- 0.25 ML O(hcp)/Ru(0001)-(2×2), surface Ru atom (bonded to H, O and 9 Ru; 1.1 Å below the adsorbate-free surface's top heavy atom; one of 6 alike) beside reacted trisilylamine (split into H4NSi3 (on O and Ru) and 5 × H (on Ru)), surface coverage 0.99 nm⁻²: r²SCAN ΔSCF on r²SCAN+rVV10 geometries (remark: its lab check passed, but had no case like this; other products may be lower) Ru 3d5/2 core-electron binding energy (CEBE) from E_F on a scale anchored to one measured line 280.06 eV, Ru 3d5/2 BE shift from the substrate signal 0.07 eV, initial-state component of the Ru 3d5/2 binding energy shift with respect to the substrate line 0.14 eV, final-state (screening) contribution to the Ru 3d5/2 binding energy shift from the substrate line -0.07 eV